Calculated properties

r²SCAN run on Pd4Pt3Cu2 (C2/m, #12) finished: volume-normalised absorption cross-section of a small spherical particle in water over 400–700 nm = 15 μm²/μm³, volume-normalised absorption cross-section of a small spherical particle in water over 700–1350 nm = 2.5 μm²/μm³
r²SCAN run on MgTi2Ir3 (P4/mmm, #123) finished: volume-normalised absorption cross-section of a small spherical particle in water over 400–700 nm = 10 μm²/μm³, volume-normalised absorption cross-section of a small spherical particle in water over 700–1350 nm = 4.2 μm²/μm³
r²SCAN run on BaPd4BiAs2 (P4/mmm) finished: volume-normalised absorption cross-section of a small spherical particle in water over 400–700 nm = 28 μm²/μm³, volume-normalised absorption cross-section of a small spherical particle in water over 700–1350 nm = 6.5 μm²/μm³
r2SCAN+rVV10 run on La2YP2 (P4/mbm, #127) finished: volume-normalised absorption cross-section of a small spherical particle in water over 400–700 nm = 11 μm²/μm³, volume-normalised absorption cross-section of a small spherical particle in water over 700–1350 nm = 11 μm²/μm³
r²SCAN run on Y2Rh2Pd (P4/mbm) finished: volume-normalised absorption cross-section of a small spherical particle in water over 400–700 nm = 12 μm²/μm³, volume-normalised absorption cross-section of a small spherical particle in water over 700–1350 nm = 3.9 μm²/μm³
r²SCAN run on TaNbSi4 (C2/m, #12) finished: volume-normalised absorption cross-section of a small spherical particle in water over 400–700 nm = 10 μm²/μm³, volume-normalised absorption cross-section of a small spherical particle in water over 700–1350 nm = 6.3 μm²/μm³
r2SCAN+rVV10 run on La4IrTe2Se (P2/m, #10) finished: volume-normalised absorption cross-section of a small spherical particle in water over 400–700 nm = 9.1 μm²/μm³, volume-normalised absorption cross-section of a small spherical particle in water over 700–1350 nm = 11 μm²/μm³
r²SCAN run on LaPt2Sn2 (P21/m, #11) finished: volume-normalised absorption cross-section of a small spherical particle in water over 400–700 nm = 21 μm²/μm³, volume-normalised absorption cross-section of a small spherical particle in water over 700–1350 nm = 6.3 μm²/μm³
r²SCAN run on Zr6InAl (P4/mmm, #123) finished: volume-normalised absorption cross-section of a small spherical particle in water over 400–700 nm = 14 μm²/μm³, volume-normalised absorption cross-section of a small spherical particle in water over 700–1350 nm = 4.4 μm²/μm³
r²SCAN run on LaRuGa4 (Cmcm) finished: volume-normalised absorption cross-section of a small spherical particle in water over 400–700 nm = 15 μm²/μm³, volume-normalised absorption cross-section of a small spherical particle in water over 700–1350 nm = 4.5 μm²/μm³
r²SCAN run on Sc6Pt2In (Immm) finished: volume-normalised absorption cross-section of a small spherical particle in water over 400–700 nm = 20 μm²/μm³, volume-normalised absorption cross-section of a small spherical particle in water over 700–1350 nm = 5.0 μm²/μm³
r²SCAN run on Pd4BiAs2 (P42/mnm, #136) finished: volume-normalised absorption cross-section of a small spherical particle in water over 400–700 nm = 17 μm²/μm³, volume-normalised absorption cross-section of a small spherical particle in water over 700–1350 nm = 3.8 μm²/μm³
r²SCAN run on CaNi5Ga7 (Imm2, #44) finished: volume-normalised absorption cross-section of a small spherical particle in water over 400–700 nm = 16 μm²/μm³, volume-normalised absorption cross-section of a small spherical particle in water over 700–1350 nm = 4.6 μm²/μm³
r²SCAN run on L21 DyCu2In finished: volume-normalised absorption cross-section of a small spherical particle in water over 400–700 nm = 17 μm²/μm³, volume-normalised absorption cross-section of a small spherical particle in water over 700–1350 nm = 6.8 μm²/μm³
r²SCAN run on InTi4N3 (P63/mmc) finished: volume-normalised absorption cross-section of a small spherical particle in water over 400–700 nm = 19 μm²/μm³, volume-normalised absorption cross-section of a small spherical particle in water over 700–1350 nm = 3.8 μm²/μm³
r²SCAN run on PdAg (C2/m) finished: volume-normalised absorption cross-section of a small spherical particle in water over 400–700 nm = 20 μm²/μm³, volume-normalised absorption cross-section of a small spherical particle in water over 700–1350 nm = 5.6 μm²/μm³
r²SCAN run on Ta2VSb (Ama2, #40) finished: volume-normalised absorption cross-section of a small spherical particle in water over 400–700 nm = 11 μm²/μm³, volume-normalised absorption cross-section of a small spherical particle in water over 700–1350 nm = 3.7 μm²/μm³
r²SCAN run on Ca4PdAg3 (P4/mmm, #123) finished: volume-normalised absorption cross-section of a small spherical particle in water over 400–700 nm = 47 μm²/μm³, volume-normalised absorption cross-section of a small spherical particle in water over 700–1350 nm = 5.3 μm²/μm³
r²SCAN run on Ti4NiIr (P4/mmm, #123) finished: volume-normalised absorption cross-section of a small spherical particle in water over 400–700 nm = 12 μm²/μm³, volume-normalised absorption cross-section of a small spherical particle in water over 700–1350 nm = 4.0 μm²/μm³
r²SCAN run on ScTaPd6 (P4/mmm) finished: volume-normalised absorption cross-section of a small spherical particle in water over 400–700 nm = 7.8 μm²/μm³, volume-normalised absorption cross-section of a small spherical particle in water over 700–1350 nm = 1.7 μm²/μm³
r²SCAN run on Ba2NiAgN (P4/mmm) finished: volume-normalised absorption cross-section of a small spherical particle in water over 400–700 nm = 24 μm²/μm³, volume-normalised absorption cross-section of a small spherical particle in water over 700–1350 nm = 10 μm²/μm³
r²SCAN run on SrLa2Zn2Ga2 (R-3m, #166) finished: volume-normalised absorption cross-section of a small spherical particle in water over 400–700 nm = 13 μm²/μm³, volume-normalised absorption cross-section of a small spherical particle in water over 700–1350 nm = 3.5 μm²/μm³
r²SCAN run on ZrMoAl6 (P4/mmm) finished: volume-normalised absorption cross-section of a small spherical particle in water over 400–700 nm = 7.8 μm²/μm³, volume-normalised absorption cross-section of a small spherical particle in water over 700–1350 nm = 2.7 μm²/μm³
r²SCAN run on Zr3Pd12In (P4/mmm, #123) finished: volume-normalised absorption cross-section of a small spherical particle in water over 400–700 nm = 8.9 μm²/μm³, volume-normalised absorption cross-section of a small spherical particle in water over 700–1350 nm = 2.2 μm²/μm³